First-principles data

VASP (PBEsol with hybrid band edges) run on 10^18 cm⁻³ P-doped WS2 from growth at 600 °C and anion share 0.1 (remark: an upper limit) finished: log10(compensating charge concentration [cm^-3]) = 12
VASP (PBEsol with hybrid band edges) run on 10^18.87 cm⁻³ Be-doped BAs from growth at 900 °C and anion share 0.33 (remark: an upper limit) finished: log10(compensating charge concentration [cm^-3]) = 12